DFT results

MgZnGa4O8 (space group F-43m, no. 216)
functional: GFN1-xTB (tight binding)
θD^el: 400.4 K

NaCrTiS4 (space group Cm, no. 8), external pressure of 5 GPa
functional: r2SCAN meta-GGA
wavenumber of the lowest-lying optical phonon at the Brillouin zone centre (negative if imaginary): 57.98 cm^-1

CdZn3Te2S2 (space group Amm2, no. 38)
functional: mTASK
CBM effective mass: 0.20 m₀

CdGa4Bi4Se (space group R3m, no. 160)
functional: BEEF-vdW
atomic volume: 33.9 A^3/atom

Mg4CuAl (space group I422, no. 97)
functional: PET-OMat-S (machine-learned potential)
atomic volume: 19.6 A^3/atom

Cs2SeI4 (space group I4/mmm, no. 139), (001) biaxial strain, ε∥ = +2.4%, ε⊥ = 0
functional: r2SCAN+D3(BJ)
E(ε) − E(0): 3.313 meV/atom
mean biaxial stress (tension positive): 0.411 GPa

SnGeSi (space group P-1, no. 2)
functional: r2SCAN meta-GGA
a: 4.145 angstrom
lattice parameter b: 5.914 angstrom
unit cell dimension c: 7.182 angstrom
D_calc: 4.772 g/cm³
average nearest-neighbor distance: 2.472 angstrom
average distance between Sn and its 4 nearest neighbours: 2.664 angstrom

Hg4Se3S (space group Amm2, no. 38), external pressure of 2 GPa
functional: DFT (PBEsol)
remark: without LO-TO splitting
highest phonon wavenumber at q = 0 (without LO–TO splitting): 259 cm^-1

ZrVW (space group Imma)
functional: r2SCAN meta-GGA
D_calc: 10.34 g/cm³
average nearest-neighbor distance: 2.790 angstrom
a: 5.273 angstrom
lattice parameter b: 5.327 angstrom
unit cell dimension c: 7.455 angstrom
average distance from the W site to its 12 nearest neighbors: 2.874 angstrom

ZnTaNO2 (space group I4/mcm, no. 140)
functional: DFT (PBEsol)
atomic volume: 11.3 A^3/atom

Pd7Pb (space group I4/mmm, no. 139)
functional: r2SCAN meta-GGA
formation enthalpy: -0.15 eV per atom

CaHgO2 (space group P6_3/mmc, no. 194)
functional: HSE06 hybrid DFT
formation enthalpy: -1.77 eV per atom

Zr2PdAl3 (space group R-3m), -1.5% uniaxial strain along [1-100]
functional: DFT (PBEsol)
wavenumber of the lowest-lying optical phonon at the Brillouin zone centre (negative if imaginary): 117.9 cm^-1

MgZnGeSe3S (space group P1, no. 1)
functional: HSE06 hybrid DFT
calculated E_gap: 2.62 eV

KY2NbO6 (space group C2/m, no. 12)
functional: DFT (PBEsol)
static k value: 14.9

aluminum selenide (space group R-3c, no. 167), lattice parameters set to Cr2Se3 values
functional: r2SCAN meta-GGA
average nearest-neighbor distance: 2.500 angstrom
average distance from the Al site to its 6 nearest neighbors: 2.541 angstrom

Ba2ZnO2Br2 (space group C2/m, no. 12)
functional: DFT (PBEsol)
wavenumber of the lowest-lying optical phonon at the Brillouin zone centre (negative if imaginary): 59.67 cm^-1
⟨ε∞⟩: 3.919
static refractive index n(0) averaged over directions: 1.980

NiAlO3 (space group R-3, no. 148)
functional: r2SCAN+rVV10
electronic DOS in a window of about ±0.2 eV centered on the Fermi energy: 0.409 states/eV per atom
spin polarization P close to the Fermi level: 100 %
maximum local spin moment: 1.005 Bohr magnetons

Cd3PBrI2 (space group Pm), +0.75% uniaxial strain along [010]
functional: DFT (PBEsol)
remark: without LO-TO splitting
highest phonon wavenumber at q = 0 (without LO–TO splitting): 346 cm^-1

MnRuP4 (space group P2/m)
functional: r2SCAN meta-GGA
remark: without LO-TO splitting
highest phonon wavenumber at q = 0 (without LO–TO splitting): 477 cm^-1

Cs3TaS2Se2 (space group Fmm2, no. 42)
functional: r2SCAN meta-GGA
remark: without LO-TO splitting
highest phonon wavenumber at q = 0 (without LO–TO splitting): 431 cm^-1

HfTiPd2Cu2Al2 (space group P-4m2, no. 115)
functional: r2SCAN meta-GGA
300 K lattice-scattering resistivity in the basal plane: 39.88 uOhm cm
ρc (phonon-limited, 300 K): 42.97 uOhm cm
electron-phonon interaction constant lambda: 0.423
electron MFP at 300 K: 4.633 nm

Sc3IrIn2Al3 (space group P-62m, no. 189)
functional: DFT (PBEsol)
electronic DOS in a window of about ±0.2 eV centered on the Fermi energy: 0.401 states/eV per atom
G_VRH: 58.42 GPa
E_Hill: 145.3 GPa
elastic modulus C11: 153.1 GPa
elastic modulus C12: 51.97 GPa
elastic modulus C13: 68.50 GPa

B3 beryllium sulfide, (111)-plane biaxial strain: -1.5%
functional: HSE06 hybrid DFT
calculated lowest direct band-gap energy E_dir: 6.606 eV